DFT results

HSE run on VLiNaKSe₄ (I4̄) (remark: doubtful: the cell and its end members may not have kept one structure) finished: enthalpy of mixing ΔH_mix from the I4̄2m end members KNa₂VSe₄ and KLi₂VSe₄ = -6.493 meV/atom